Computed values

| Crystal | Space group | System | Theory | Remark | Substitution energy E_sub [eV] |
|---|---|---|---|---|---|
| CaNbRh | P4/nmm | Ba substituting for Ca, 1 in 8 | LDA | doubtful: it includes the strain energy of another functional's geometry | 0.7 |
| tetragonal Ni6In2C | No. 123 | Ge_C, on 1 of 4 sublattice sites | r²SCAN+rVV10 | doubtful: it includes the strain energy of another functional's geometry | 0.7 |
| triclinic AuGaTe2 | No. 1 | Cd_Ga (next to 1 Au and 4 Te), on 1 of 8 sublattice sites | optB88-vdW | doubtful: it includes the strain energy of another functional's geometry | 0.1 |
| wurtzite CdTe | P63mc | Hg substituting for Cd, 1 in 18 | HSE06 | - | 0.7 |
| tetragonal Ba2CoZnN | No. 123 | Mg_Co, on 1 of 6 sublattice sites | PBEsol | - | 0.7 |
| tetragonal Sc2WRh9 | No. 123 | Mo_W, on 1 of 4 sublattice sites | PET-MAD-S 1.6 (machine-learned potential) | - | 0.1 |
| monoclinic GaTe | C2/m | In substituting for Te (site 3 of 3), 1 in 18 | HSE06+D3(BJ) | doubtful: it includes the strain energy of another functional's geometry | 2.9 |
| rhombohedral LiLa2FeO6 | No. 148 | P_Fe, on 1 of 4 sublattice sites | HSE06 | not the ground state | -4.4 |
| rhombohedral BaSi2 | No. 166 | La_Ba, on 1 of 8 sublattice sites | MACE-MPA-0 (machine-learned potential) | - | -0.4 |
| cubic ScVFe4 | No. 216 | Ta_Sc, on 1 of 4 sublattice sites | PBEsol | doubtful | 0.1 |
| tetragonal Ni5Sn7 | No. 107 | In_Sn (site 3 of 3), on 1 of 21 sublattice sites | LDA | doubtful: it includes the strain energy of another functional's geometry | -0.5 |
| A15 Mo3Si | - | Cr_Si, on 1 of 8 sublattice sites | rMS-RPBEl | doubtful: it includes the strain energy of another functional's geometry | 2.0 |
| Nb3Al2C | P4132 | Co substituting for Nb, 1 in 12 | OFR2 | doubtful: it includes the strain energy of another functional's geometry | 1.7 |
| pyrite-type PdN2 | - | Be_Pd, on 1 of 8 sublattice sites | r²SCAN | doubtful | -0.2 |
| stannite Cu2ZnSiTe4 | - | Nb_Zn, on 1 of 4 sublattice sites | LDA | doubtful: it includes the strain energy of another functional's geometry | 1.9 |
| orthorhombic In3Ga2AlAs6 | No. 25 | Zn_Ga, on 1 of 4 sublattice sites | PBEsol | doubtful | 0.6 |